compound & space group & method & result \\
\hline
Si$_{2}$CGe & P3m1, No. 156 & vdW-DF & density of states within about 0.4 eV of the Fermi energy 0.227 states/eV per atom \\
magnesium tin oxide MgSnO$_{2}$ & P4/nmm, No. 129 & LDA & ΔE$_{f}$ -2.0 eV atom⁻¹ \\